Calculations on As substituting for Si in plane 5 (site 1, 4 Si neighbors) at the a-Ti0.50Si0.50/Si interface, sample 11 with HSE06 + spin-orbit coupling yield an E_seg (bulk → site) of -0.31 eV and an electron injection barrier shift of -0.656 eV.

Calculations on a Σ3(111) grain boundary in Cu with its tight atom taken out, in a 3-fold cell with r²SCAN yield a segregation energy normalised per defect of -0.0227 eV, a grain boundary excess energy of 1.142 J/m2 and a GB excess volume of 0.504 Å.

Calculations on Sb substituting for Si in plane 4 (site 4, 4 Si neighbors) at the a-Ti0.50Si0.50/Si interface, sample 14 with HSE06 + spin-orbit coupling yield an E_seg (bulk → site) of -0.47 eV and an electron injection barrier shift of -0.520 eV.

With r²SCAN (VASP, on a learned potential's structure, cutoff ev: 450, mesh ang: 32, semicore: True), we obtain for a (10-13) grain boundary in Ru with S in hole 1 a segregation energy normalised per defect of -0.79 eV.